DFT results

According to HSEsol, CuFeO3 (R-3) has an E_f of -1.06 eV per atom.